interstitial C near the interface of Al2O3 on 4H-SiC(0001), 4.4 Å into the amorphous Al2O3 from interface 2, the C face, (000-1), of 4H-SiC against Al2O3, bonded to 1 Al + 2 O at charge +2, bonded to 3 Al + 1 O at charge -2, Fermi level at the VBM of 4H-SiC, against graphite | HISS (remark: one site in one model; includes a wider rearrangement of the stack; not converged with the cell's size; not checked against measurements) | defect formation energy in charge state +1 2.89 eV